DFT results

[r2SCAN+rVV10] (1̄11)-oriented monoclinic HfO₂ after surface hydroxylation (2.3 × 10¹⁴ terminal and 2.3 × 10¹⁴ bridging OH groups/cm²), Hf atom (in C3H9HfO3; bonded to 3 O, and to 2 O of the surface) of the adsorbed product of the step O-H* + Hf(OMe)4 → O-Hf(OMe)3* + MeOH, coverage 0.76 per nm² (remark: the product may have lower forms): d_min(Hf–O) = 1.93 angstrom, maximum bond distance r_max(Hf–O) = 2.06 angstrom, min. Hf-O bond length (to surface) = 1.92 angstrom, longest Hf–O(surf) bond length = 2.13 angstrom, height z (z = 0 at the top heavy atom of the adsorbate-free surface) = 0.8 angstrom